First-principles data

Crystal	Case	Theory	Remark	¹¹⁵In isotropic hyperfine coupling constant [MHz]	Principal value of A(¹¹⁵In) with the smallest magnitude [MHz]	Intermediate-magnitude principal value of the ¹¹⁵In hyperfine tensor [MHz]	Largest-magnitude eigenvalue of the In-115 hyperfine matrix [MHz]
InGaZnO$_4$ (amorphous, low density, 4.75 g/cm³)	In atom (neighbours O at 2.11, 2.11 and 2.14 Å; nearest metal Zn at 3.33 Å; 2.36 Å from the defect) with the most spin in its sphere at an O vacancy (charge +1; the missing O was bonded to 1 In, 1 Ga and 2 Zn; nearest metals Zn at 2.1 Å, Ga at 2.2 Å, In at 2.4 Å, Zn at 2.9 Å and Zn at 2.9 Å)	LAK on r2SCAN geometries	not checked against measurements; a learned potential made the glass; the isotropic part lacks core polarization; this form is never the stable one in HSE06	6823	6723	6726	7021